Computed values

harmonic transition-state theory on r2SCAN+rVV10//rev-vdW-DF2 run on reaction Ti(CH3CH(CH3)O)4(NH3)* → Ti(CH3CH(CH3)O)3(NH3)* + CH3CH(CH3)O* on N/Ti-terminated TiN(100) (remark: the same calculation in rev-vdW-DF2 missed its lab check on barriers; a lower minimum than the products' lies just after the saddle) finished: 300 °C reverse rate constant per site at unit coverages, log10(k/s⁻¹) = 8.3
harmonic transition-state theory on r2SCAN+rVV10//rev-vdW-DF2 run on the reaction TaI5* → TaI4* + I* on Si-terminated TaSi2(10-12) (remark: the same calculation in rev-vdW-DF2 missed its lab check on barriers; the surface itself rearranges; the saddle has no imaginary mode on a rigid slab; the saddle is mainly another motion than the bond's breaking; further bonds break past the saddle) finished: 300 °C reverse rate constant per site at unit coverages, log10(k/s⁻¹) = -1.7